At the DFT-r2SCAN level, Ru_i in amorphous Y2O3 (in the +4 charge state, mean over the most stable site of each cell) (remark: this method missed its lab check; a learned potential made the glass) shows a distance from Ru to its nearest atom of 1.85 Å.
According to DFT-r2SCAN, Ru_i in amorphous GeSe (in the 0 charge state, mean over the most stable site of each cell) (remark: this method missed its lab check; a learned potential made the glass) has a distance from Ru to its nearest atom of 2.40 Å.
At the DFT-r2SCAN level, Ru_i in amorphous CaMgSi2O6 (in the +1 charge state, mean over the most stable site of each cell) (remark: this method missed its lab check; a learned potential made the glass) shows a distance from Ru to its nearest atom of 2.10 Å.